DFT results

AgGa3As2Se2 (P-4m2) / r2SCAN / E_f -0.48 eV atom⁻¹
ThCoGa4 (Cmcm) / r2SCAN / E_f -0.46 eV atom⁻¹